Calculated properties

We ran PBEsol + transition-state theory with r2SCAN vibrations on LaSi2 in I41/amd, #141 (La-rich by 0.2 at.%) (remark: the same calculation in r2SCAN missed its lab check on diffusion in compounds; leaves out a mechanism that could be faster; a lower path may exist) and found that its local Arrhenius slope −k_B ∂ln D/∂(1/T) at 300 °C for net-transport, non-tracer D of La along c is 3.13 eV, its log10 D_La (cm²/s) at 100 °C, ∥ c, net transport, not tracer is -48.9, its log10 D_La (cm²/s) at 300 °C, ∥ c, net transport, not tracer is -34.2 and its log10 D_La (cm²/s) at 400 °C, ∥ c, net transport, not tracer is -30.1.